InSe (indium(II) selenide), 2D slab, +2.4% in-plane uniaxial strain perpendicular to the shortest lattice vector, other dimensions fixed / DFT-PBEsol / electron affinity (EA) 4.68 eV